DFT results

LAK on r2SCAN geometries gives a Zn atom (bonded to 4 O; 3.99 Å from the defect) at an O vacancy holding one H (charge +1; as H on metal; the missing O was bonded to 2 In and 1 Ga; nearest metals In at 2.1 Å, In at 2.2 Å, Ga at 2.9 Å, Zn at 3.8 Å and Zn at 4.1 Å) in amorphous InGaZnO4 of low density (5.53 g/cm³) (remark: such values missed their lab check; a learned potential made the glass) a quadrupole coupling C_Q of ⁶⁷Zn of -23.3 MHz.